Calculated properties

When one impact of a neutral 25 eV Ar atom on bare W(110) (incident along the normal, aimed at a point 0.1 Å from the middle of the widest gap between the top atoms, on a line that passes 1.57 Å from W at the top and 1.73 Å from W at the top, slab at 0 K, depths below the host's highest atom, negative above it) is calculated with r²SCAN molecular dynamics (remark: one trajectory, not a mean), the instantaneous slab kinetic energy (t = 57.6 fs) is 13.39 eV, the instantaneous slab kinetic energy (t = 76.3 fs) is 10.00 eV, the instantaneous slab kinetic energy (t = 90.8 fs) is 8.02 eV, the instantaneous slab kinetic energy (t = 117.9 fs) is 7.37 eV, the instantaneous slab kinetic energy (t = 131.3 fs) is 5.70 eV and the instantaneous slab kinetic energy (t = 171.4 fs) is 4.91 eV.